Ga dangling bond with three N back-bonds plus an added F atom near the interface between SiO$_2$ and the polar faces of GaN, d = 0.7 Å into GaN, interface 1: Ga-polar GaN(0001)/SiO$_2$ / r2SCAN meta-GGA (remark: one site in one model; the site was built around H, so may be tight; a lower structure may be missing; not checked against measurements) / binding energy of F referenced to interstitial F (4.9 Å into GaN), Fermi energy at the VBM of GaN, positive = bound: 3.44 eV